First-principles data

HSEsol run on VSb₂ [I4/mcm] finished: density of states within about 0.2 eV of the Fermi level = 0.445 states/eV per atom
LAK run on NbMo₂ [Cmmm], on the lattice of WMo2 finished: density of states within about 0.2 eV of the Fermi level = 0.469 states/eV per atom
optB86b-vdW run on ZrNb₂WP₄ [Pmm2], on the lattice of TaNb2WP4 finished: density of states within about 0.2 eV of the Fermi level = 0.349 states/eV per atom
MN15-L run on Cu₂SnTe₃ [Imm2], at 1.5 GPa finished: density of states within about 0.2 eV of the Fermi level = 0.058 states/eV per atom
rSCAN run on Sr₄CdCuP₂As₂ [Pm] finished: density of states within about 0.2 eV of the Fermi level = 0.387 states/eV per atom
BEEF-vdW run on TaFe₃Ni₂ [Fmm2] finished: density of states within about 0.2 eV of the Fermi level = 0.825 states/eV per atom, spin polarisation near the Fermi level = -48.80 %, largest spin moment on one atom = 2.611 μB
GAM run on Fe₂Co₃Ni [P4mm] finished: density of states within about 0.2 eV of the Fermi level = 1.035 states/eV per atom, spin polarisation near the Fermi level = -71.78 %, largest spin moment on one atom = 2.852 μB
r2SCAN run on Ti₂Al [P6₃/mmc] finished: density of states within about 0.2 eV of the Fermi level = 1.026 states/eV per atom, shear modulus (Hill average) = 76.03 GPa, Young's modulus (Hill average) = 189.0 GPa, elastic constant C11 = 230.6 GPa, elastic constant C12 = 102.1 GPa, elastic constant C13 = 48.90 GPa
LAK run on FePdPt₂ [P4/mmm], +0.75% uniaxial strain along [110] finished: density of states within about 0.2 eV of the Fermi level = 0.552 states/eV per atom, largest spin moment on one atom = 3.571 μB
LDA (VWN) run on Hf₂S₃Te [P3m1] finished: density of states within about 0.2 eV of the Fermi level = 0.239 states/eV per atom
PBEsol run on BaSbAs [Cmmm], at 4.5 GPa (remark: doubtful) finished: density of states within about 0.2 eV of the Fermi level = 0.323 states/eV per atom
optB88-vdW+SOC run on TiCo4Al3 [I4/mmm] finished: density of states within about 0.2 eV of the Fermi level = 0.647 states/eV per atom, largest spin moment on one atom = 0.258 μB, largest orbital moment on one atom, in size = 0.005 μB
rVV10 run on Ta2PtAl3 [R-3m], on the lattice of Ta2CoAl3 finished: density of states within about 0.2 eV of the Fermi level = 0.418 states/eV per atom
rVV10 run on SrW₂Si₂C [P4/mmm] finished: density of states within about 0.2 eV of the Fermi level = 0.463 states/eV per atom
PBEsol run on CoNiGe₄ [R3̄m], at 7.5 GPa finished: density of states within about 0.2 eV of the Fermi level = 0.291 states/eV per atom
HSE06 run on Nb₃WSn₂ [Amm2] finished: density of states within about 0.2 eV of the Fermi level = 0.373 states/eV per atom, shear modulus (Hill average) = 93.18 GPa, Young's modulus (Hill average) = 239.0 GPa, Poisson's ratio (Hill average) = 0.282, longitudinal speed of sound in a polycrystal = 5.401 km/s, transverse speed of sound in a polycrystal = 2.974 km/s
LDA run on NbW5Ta2 [I4/mmm] finished: density of states within about 0.2 eV of the Fermi level = 0.454 states/eV per atom
HISS run on GePb₉ [R3m] (remark: doubtful) finished: density of states within about 0.2 eV of the Fermi level = 0.207 states/eV per atom
OFR2 run on VPdS₂ [P6̄m2] finished: density of states within about 0.2 eV of the Fermi level = 0.575 states/eV per atom, mean Fermi velocity = 3.012 10⁵ m/s
rSCAN run on LaRhNiGa2 [I-4m2] finished: density of states within about 0.2 eV of the Fermi level = 0.677 states/eV per atom
LAK run on Ti2CSb [P63/mmc] finished: density of states within about 0.2 eV of the Fermi level = 0.635 states/eV per atom
WC run on Pt₅Cd [Cmmm] finished: density of states within about 0.2 eV of the Fermi level = 0.959 states/eV per atom
r2SCAN run on TaW₄Ti [Cmm2] finished: density of states within about 0.2 eV of the Fermi level = 0.827 states/eV per atom, Drude plasma energy (mean over directions) = 5.507 eV, resistivity times mean free path, ρλ (mean over directions) = 8.832 10⁻¹⁶ Ω m²
PBEsol run on T′-La2CuO4 [I4/mmm] finished: density of states within about 0.2 eV of the Fermi level = 0.132 states/eV per atom